Calculated properties

HfSn₃S₈ (hafnium tin sulfide), 2D sheet / HSE06 / electron affinity χ 5.6 eV
MgTe (magnesium telluride) [Fm3̄m, cubic], (001)-oriented surface, 9.0 Å film / PBE / electron affinity χ 4.5 eV
Ga₂TeSe [R3m, rhombohedral], 2D sheet, 3 layers / PW91 (remark: doubtful) / electron affinity χ 4.9 eV
(112̄0) GeSiC₂ surface [R3m, rhombohedral], 9.5 Å film, hydrogen-capped / HSE06@PBE / electron affinity χ 2.3 eV
In₂TeSe [R3m, rhombohedral], 2D sheet, 2 layers / revPBE+D3 (remark: doubtful) / electron affinity χ 4.8 eV
(100) Ge₃Si surface [C2/m, monoclinic], 6.5 Å film, hydrogen-capped / HSE06@PBE / electron affinity χ 3.2 eV
Sc₂InAl₃N₆ (scandium indium aluminum nitride) [P31m, trigonal], (101̄0)-oriented surface, 9.8 Å film / PBEsol / electron affinity χ 2.3 eV
Sb₂Se₂Te [R3̄m, rhombohedral], 2D sheet, 1 layer / r2SCAN+D4 / electron affinity χ 4.5 eV